compound	space group	case	theory	remark	result
ScRh<sub>2</sub>Si	I4/mmm	neutral Sc vacancy (VSc), supercell of 32 atoms	DFT-HSE06	-	density of electronic states g(E) within roughly 0.4 eV on either side of the Fermi level 0.248 states/eV per atom
(110)-oriented In<sub>2</sub>SnSe surface	I-42d	thickness t = 9.0 Å	DFT-HSE06	-	IP 4.81 eV
FePtPdNi	I-4m2	(100) surface, 5.7 Å film	DFT-HSE06	-	calculated energy band gap 0.00 eV
(100)-oriented HfNb<sub>2</sub>Ga<sub>2</sub> surface	P4/mbm	thickness t = 14.0 Å	HISS	doubtful: it includes the strain energy of another functional's geometry	surface energy σ 2.82 J m⁻²
Y<sub>2</sub>Sc<sub>3</sub>InN<sub>6</sub>	P2/m	O on the N site (ON) (next to 4 Sc and 2 Y), 1 of 12 replaced	DFT-HSE06	doubtful: it includes the strain energy of another functional's geometry	substitutional energy -2.59 eV
Ca<sub>3</sub>Mg<sub>2</sub>Ag	P4/mmm	neutral Ca vacancy (VCa) (13-fold site), 24-atom supercell, referenced to the pure elements	optB88-vdW	-	ΔE<sub>f</sub> 1.02 eV
(100)-oriented Al<sub>4</sub>Si surface	I4/m	thickness t = 12.5 Å	PET-MAD-S 1.6 (machine-learned potential)	-	surface energy σ 0.98 J m⁻²
WPt4	I4/m	-	DFT-HSE06	-	density of electronic states g(E) within roughly 0.2 eV on either side of the Fermi level 0.590 states/eV per atom
Sn<sub>3</sub>Ge<sub>4</sub>S<sub>3</sub>Te<sub>4</sub>	Cm	neutral S vacancy (VS) (site 1 of 3), 42-atom supercell, referenced to the pure elements	DFT-HSE06	doubtful: it includes the strain energy of another functional's geometry	ΔE<sub>f</sub> 2.27 eV
Sc2Te3	R-3c	-	SCAN+rVV10	-	harmonic mean of the directional hole effective masses 0.151 mₑ
ZrW2Cr2MoN6	P312	-	MS-PBEl	doubtful: the cell and its end members may not have kept one structure	alloy formation enthalpy from the P312 parent compounds ZrW<sub>2</sub>Mo<sub>3</sub>N<sub>6</sub> and ZrW<sub>2</sub>Cr<sub>3</sub>N<sub>6</sub> 49.92 meV atom⁻¹
(110)-oriented RuCo<sub>2</sub>GeSi<sub>2</sub> surface	P4mm	thickness t = 4.1 Å	DFT-r2SCAN	-	density of electronic states g(E) within roughly 0.2 eV on either side of the Fermi level 0.506 states/eV per atom; spin polarization around the Fermi energy -29.07 %; largest local spin magnetic moment μ<sub>spin</sub> 1.101 Bohr magnetons
Pd<sub>2</sub>CdIn<sub>5</sub>	Amm2	-	DFT-r2SCAN	-	formation energy from the elements -0.32 eV/atom
(100)-oriented CuFeSb surface	P4/nmm	thickness t = 9.6 Å	r2SCAN+rVV10	-	density of electronic states g(E) within roughly 0.2 eV on either side of the Fermi level 0.365 states/eV per atom; spin polarization around the Fermi energy -21.88 %; largest local spin magnetic moment μ<sub>spin</sub> 3.030 Bohr magnetons
Rb<sub>3</sub>PoH	R-3m	neutral O in an interstitial position (O<sub>i</sub>), 35-atom supercell, referenced to the pure elements	DFT-PBEsol	-	ΔE<sub>f</sub> -0.39 eV
(11-20)-oriented Sn<sub>2</sub>AsTe surface	R-3m	thickness t = 4.2 Å	DFT-PBEsol	-	work function Φ 4.63 eV
InGaAl2P4(1 0 0) surface	I-42m	13.9 Å film	HSE12	-	IP 5.97 eV
(001)-oriented HfNb<sub>2</sub>Ge surface	Cmcm	thickness t = 6.1 Å	DFT-r2SCAN	-	density of electronic states g(E) within roughly 0.2 eV on either side of the Fermi level 1.047 states/eV per atom
tetragonal FeSi<sub>2</sub>	-	Al on the Si site (AlSi), 1 of 36 replaced	optB88-vdW	-	density of electronic states g(E) within roughly 0.4 eV on either side of the Fermi level 0.393 states/eV per atom
Ca<sub>2</sub>CdBi<sub>2</sub>	Cmc2<sub>1</sub>	Hg on the Cd site (HgCd), 1 of 6 replaced	r2SCAN+SOC	doubtful: it includes the strain energy of another functional's geometry	substitutional energy 0.16 eV
SrScPt<sub>2</sub>Zn	I-4m2	-	OFR2	doubtful: it includes the strain energy of another functional's geometry	formation energy from the elements -0.90 eV/atom
CaZn3Al	I4mm	-	DFT-HSE06	doubtful: it includes the strain energy of another functional's geometry	formation energy from the elements -0.19 eV/atom
Sr<sub>2</sub>Ag<sub>4</sub>ZnAl<sub>3</sub>	P-4m2	neutral Sr vacancy (VSr), 40-atom supercell, referenced to the pure elements	r2SCAN+SOC	doubtful: it includes the strain energy of another functional's geometry	ΔE<sub>f</sub> 3.24 eV
MgNiN	P4/mmm	-	DFT (LDA)	doubtful	net magnetic moment μ 0.00 μ_B/atom